tetragonal Ba2F3N3Ti2 in P-4m2, tetragonal; PBE; volume per atom 14.2 A^3/atom
rhombohedral Bi2FeO6Ru in R3, rhombohedral, +2% (0001) biaxial strain, out-of-plane dimension fixed; PBEsol (remark: doubtful: the average over energy may be far from the value at the Fermi level itself, and can even change the other way); D(E) averaged from about 0.2 eV below to about 0.2 eV above EF 0.703 states/eV per atom
cubic Co4MoNb in F-43m, cubic, uniaxially strained by +1% along [111]; MACE-MPA-0 (machine-learned potential); volume per atom 12.4 A^3/atom
carbon, free-standing 2D crystal, uniaxially strained in-plane by -1%, normal to a shortest lattice vector; PET-MAD-S 1.6 (machine-learned potential); lowest zone-centre optic mode frequency (negative when imaginary) 808.9 cm⁻¹
RuCoNiSi6 in Imm2; PBE; a-axis lattice constant 3.812 Å; cell length b 5.595 Å; c 11.58 Å; ρ 5.205 g/cm³; average nearest-neighbour interatomic distance 2.339 Å
orthorhombic Co4Ir2MoW in Amm2, orthorhombic, shear strain of +2.4% between the [001] and [100] directions; PBEsol; magnetic moment 0.18 μB/atom
tetragonal HfO4Zr in P-4m2, tetragonal; LDA (remark: doubtful); mh* (harmonic average over directions) 1.581 m_e
rhombohedral N8Si3Zr3 in R3, rhombohedral; PBE; a-axis lattice constant 9.298 Å; c 6.747 Å; ρ 4.635 g/cm³; average nearest-neighbour interatomic distance 1.814 Å